First-principles data

At the DD-RSH-CAM level, an Ag-for-Si substitution (Ag_{Si}) in orthorhombic Si2CN4 in Aea2 shows a minimum Ag–C interatomic distance in charge state +3 of 2.07 Å, a displacement of Ag from the lattice site in charge state +3 of 1.16 Å, a minimum Ag–C interatomic distance in charge state +2 of 2.03 Å, a displacement of Ag from the lattice site in charge state +2 of 2.05 Å, a minimum Ag–C interatomic distance in charge state +1 of 2.02 Å and a displacement of Ag from the lattice site in charge state +1 of 1.96 Å.